Simulation summary

Q: What does DFT (r2SCAN) give for manganese iron gallium nitride (MnFe₂GaN₄) (space group I4̄2m)?
A: The total magnetic moment per atom is 0.0 Bohr magnetons per atom.

Q: What does DFT (r2SCAN) give for Li2TaO3 (space group I4/mmm)?
A: The enthalpy of formation is -2.5 eV atom⁻¹.

Task: estimate the r²SCAN+rVV10 result for tantalum tungsten oxide (Ta₂WO₇) (space group P2/c).
Answer: total magnetic moment per atom 0.0 Bohr magnetons per atom

Q: What does DFT (r2SCAN) give for cobalt carbide (Co₃C₂) (space group C2/m) (remark: the magnetic order is undecided)?
A: The highest magnetic moment on any atom is 2.00 μ_B, the net magnetization is 1.26 T, the magnitude of the spin polarisation of the Fermi-level density of states is 61 % and the E(lowest non-FM order) − E(FM) is 0.0 meV per magnetic atom.